TaMoGa (I4mm) / r²SCAN / optical absorption per unit volume of a small spherical particle in water between 400 and 700 nm 8.7 μm²/μm³ / optical absorption per unit volume of a small spherical particle in water between 700 and 1350 nm 3.1 μm²/μm³
La₂Cu₃Sn (Fmmm) / r²SCAN / optical absorption per unit volume of a small spherical particle in water between 400 and 700 nm 24 μm²/μm³ / optical absorption per unit volume of a small spherical particle in water between 700 and 1350 nm 6.5 μm²/μm³
ThCu₂Sn₂ (P4/nmm) / r²SCAN / unscreened free-electron (Drude) plasma energy 3.13 eV / lowest unscreened intraband plasma energy over electric-field directions 1.72 eV / lowest-energy plasmon 13.79 eV / solar absorptivity of the opaque material 41 % / fraction of daylight transmitted by a 10-nm-thick film 20 % / spectral extent of optical hyperbolicity 0.00 eV
Hf2CuN (Cmcm) / r²SCAN / Im ε_inter at ħω = 0.5 eV 37 / Im ε_inter at ħω = 0.75 eV 29 / Im ε_inter at ħω = 1 eV 29 / Im ε_inter at ħω = 1.25 eV 29 / Im ε_inter at ħω = 1.5 eV 27 / Im ε_inter at ħω = 2 eV 23
Pt₁₂In₃Ge (P4/mmm) / r²SCAN / heat of formation -0.39 eV per atom
KAuPSe₂S (C2/m) / r2SCAN+rVV10 shifted to the HSE06 gap / computed energy difference ΔE (absorption onset minus band gap) 0.22 eV / E_onset (direct absorption, α = 10/μm) 3.12 eV / optical absorption coefficient for vertical transitions at a wavelength of 589 nm 1.5 per μm / theoretical maximum power conversion efficiency of a 0.5 μm thick solar cell from direct absorption 17.3 %
Ba₂C₂At (C2/c) / r2SCAN+rVV10 / spectral extent of optical hyperbolicity 1.02 eV / mean imaginary dielectric constant ε₂ due to interband transitions at wavelengths of 800 to 2500 nm 4.3
L12 DyAl₃ / r²SCAN / DOS at E_F 0.27 per eV per atom
MgPdGa₅ (P4/mmm) / r²SCAN / L* 88 / CIE a* 5 / CIELAB b* -1 / C* 5
CoTa₂S₆ (C2/m) / r2SCAN+rVV10 / second-order elastic constant C46 -3.9 GPa
La2Ni2In (Cmmm) / r²SCAN / unscreened free-electron (Drude) plasma energy 3.78 eV / lowest unscreened intraband plasma energy over electric-field directions 2.58 eV / lowest-energy plasmon 11.62 eV / quasi-static Q_LSPR (−ε_1/ε_2) at 633 nm 0.19 / solar absorptivity of the opaque material 40 % / fraction of daylight transmitted by a 10-nm-thick film 24 %
Na₂FeSe₂ (Ibam) / r2SCAN shifted to the HSE06 gap / computed energy difference ΔE (absorption onset minus band gap) 0.12 eV / E_onset (direct absorption, α = 10/μm) 2.28 eV / optical absorption coefficient for vertical transitions at a wavelength of 589 nm 0.00 per μm / theoretical maximum power conversion efficiency of a 0.5 μm thick solar cell from direct absorption 17.9 %
Na₃LiBe₂H₈ (P3̄m1) / r²SCAN / abs(C_Q) for Be 0.363 MHz / highest ν_NQR(Be) 0.182 MHz
La₃Pd₂Sn₄ (C2/m) / r²SCAN / V_zz(Pd) 9.22 ×10²¹ V/m² / EFG asymmetry parameter η at the Pd site 0.43 / abs(C_Q) for Pd 147 MHz / highest ν_NQR(Pd) 42.7 MHz
K2CeDySe4 (P2/m) / r2SCAN+rVV10 / electron effective mass 1.70 m_e
BaCa2ZnF8 (P-1) / r²SCAN / hole eff. mass (8° from [11̄0]) 3.2 m_e / hole eff. mass (17° from [011]) 10 m_e / hole eff. mass (26° from [110]) 23 m_e
Ag₂Zn₃Ga₃ (C2/m) / r²SCAN / mean Bader basin volume V_Bader of Ag 18.7 Å³ / mean Bader basin volume V_Bader of Zn 14.9 Å³ / mean Bader basin volume V_Bader of Ga 16.7 Å³
BaSrZn₂Bi₄ (I4mm) / r2SCAN+rVV10 / orbital-resolved DOS at E_F for Ba 5d (eV⁻¹ per Ba atom) 0.21 / orbital-resolved DOS at E_F for Sr 4d (eV⁻¹ per Sr atom) 0.16 / orbital-resolved DOS at E_F for Zn 3d (eV⁻¹ per Zn atom) 0.001 / orbital-resolved DOS at E_F for Bi 6s (eV⁻¹ per Bi atom) 0.005 / orbital-resolved DOS at E_F for Bi 6p (eV⁻¹ per Bi atom) 0.17
RhPtAu₂ (P4mm) / r²SCAN / logarithmic derivative of the magnetic moment with respect to volume 1.83 / hydrostatic bulk modulus 190 GPa
RbCuCrF6 (C2) / r2SCAN+U / V_zz(Cu) 28.2 ×10²¹ V/m² / EFG asymmetry parameter η at the Cu site 0.19 / abs(C_Q) for Cu 150 MHz / highest ν_NQR(Cu) 75.5 MHz / V_zz(Cr) 3.40 ×10²¹ V/m² / EFG asymmetry parameter η at the Cr site 0.26
BaAg(SO₄)₂ (C2/m) / r²SCAN / mean net atomic charge of Ag from Bader analysis 1.19 e / mean net atomic charge of Ba from Bader analysis 1.74 e / mean net atomic charge of S from Bader analysis 4.05 e / mean net atomic charge of O from Bader analysis -1.38 e
Ba₂SnVO₆ (I4/mmm) / r2SCAN+U / electron mass m* in the basal (ab) plane 4.8 m_e / electron mass parallel to the c-axis 3.1 m_e
Li₂SrCaCl₆ (R3) / r2SCAN+rVV10 / V_zz(Sr) 3.07 ×10²¹ V/m² / EFG asymmetry parameter η at the Sr site 0.00 / abs(C_Q) for Sr 22.6 MHz / highest ν_NQR(Sr) 3.77 MHz / V_zz(Ca) 0.81 ×10²¹ V/m² / EFG asymmetry parameter η at the Ca site 0.00
Sc₂TiPtN (P4/mmm) / r²SCAN / reflectivity at 450 nm 41 % / reflectivity at 550 nm 47 % / reflectivity at 633 nm 43 % / reflectivity at 650 nm 42 %